Simulation summary

formula; space group; case; functional; result
TiTa2C3; I4/mmm; -; PBEsol; "average DOS within approximately ±0.2 eV of the Fermi level 0.308 states/eV per atom; direction-averaged Drude plasma frequency 6.732 eV; intraband plasma energy for polarisation parallel to the basal plane 6.766 eV; unscreened plasma frequency along c 6.662 eV; direction-averaged ρλ 8.621 10⁻¹⁶ Ω m²; basal-plane ρλ 8.686 10⁻¹⁶ Ω m²"
AgAuI2 (silver gold iodide); I4/mcm; on the lattice of AgTlI2; LDA; average DOS within approximately ±0.2 eV of the Fermi level 0.850 states/eV per atom
B1 lanthanum monosulfide; -; +2% biaxial strain in the (001) plane; PBEsol; "average DOS within approximately ±0.2 eV of the Fermi level 0.587 states/eV per atom; ⟨vF⟩ 6.751 10⁵ m/s; direction-averaged Drude plasma frequency 5.674 eV; intraband plasma energy for polarisation parallel to the basal plane 5.586 eV; unscreened plasma frequency along c 5.847 eV; direction-averaged ρλ 11.35 10⁻¹⁶ Ω m²"
WHfC2 (tungsten hafnium carbide); P-6m2; -; revTPSS; "average DOS within approximately ±0.2 eV of the Fermi level 0.309 states/eV per atom; ⟨vF⟩ 7.138 10⁵ m/s"
PdIn intermetallic; Pm-3m; -; r²SCAN; "average DOS within approximately ±0.2 eV of the Fermi level 0.303 states/eV per atom; ⟨vF⟩ 11.36 10⁵ m/s; direction-averaged Drude plasma frequency 8.112 eV; direction-averaged ρλ 8.938 10⁻¹⁶ Ω m²"
PtAg2 intermetallic; P-3m1; -; PBEsol; "average DOS within approximately ±0.2 eV of the Fermi level 0.348 states/eV per atom; ⟨vF⟩ 9.026 10⁵ m/s; direction-averaged Drude plasma frequency 7.032 eV; intraband plasma energy for polarisation parallel to the basal plane 7.532 eV; unscreened plasma frequency along c 5.904 eV; direction-averaged ρλ 9.375 10⁻¹⁶ Ω m²"
ZrWAlC (zirconium tungsten aluminum carbide); P6_3mc; on the lattice of NbWAlC; PBE; average DOS within approximately ±0.2 eV of the Fermi level 0.464 states/eV per atom
ZrGa2Al intermetallic; Fm-3m; -; PBEsol+SOC; "average DOS within approximately ±0.2 eV of the Fermi level 0.898 states/eV per atom; ⟨vF⟩ 4.579 10⁵ m/s"
OsS2; P42/mnm; -; PBEsol; average DOS within approximately ±0.2 eV of the Fermi level 0.275 states/eV per atom
W3Ag intermetallic; Cmmm; -; WC; "average DOS within approximately ±0.2 eV of the Fermi level 0.627 states/eV per atom; ⟨vF⟩ 5.293 10⁵ m/s"
TiRu2Ga intermetallic; P4/mmm; on the lattice of TiRu2Al; WC; "average DOS within approximately ±0.2 eV of the Fermi level 0.598 states/eV per atom; ⟨vF⟩ 3.958 10⁵ m/s"
Al3N2Sb; P3m1; -; PBEsol; "average DOS within approximately ±0.2 eV of the Fermi level 0.170 states/eV per atom; direction-averaged Drude plasma frequency 5.622 eV; intraband plasma energy for polarisation parallel to the basal plane 6.850 eV; unscreened plasma frequency along c 0.989 eV; direction-averaged ρλ 22.97 10⁻¹⁶ Ω m²; basal-plane ρλ 16.18 10⁻¹⁶ Ω m²"
molybdenum phosphide (MoP); P-6m2; +1.6% uniaxial strain along [0001], other dimensions held; PW91; "average DOS within approximately ±0.2 eV of the Fermi level 0.407 states/eV per atom; ⟨vF⟩ 5.981 10⁵ m/s; strain energy 5.488 meV atom⁻¹; axial stress under uniaxial loading (tensile positive) 7.054 GPa"
TiW2CN2; P-6m2; -; r²SCAN; average DOS within approximately ±0.2 eV of the Fermi level 0.228 states/eV per atom
1T-LiTiSe2; P-3m1; -; r²SCAN; "average DOS within approximately ±0.2 eV of the Fermi level 0.627 states/eV per atom; ⟨vF⟩ 3.147 10⁵ m/s"
ScPd2Al intermetallic; Fm-3m; on the lattice of ScPd2Sn; LDA; "average DOS within approximately ±0.2 eV of the Fermi level 0.499 states/eV per atom; ⟨vF⟩ 6.263 10⁵ m/s"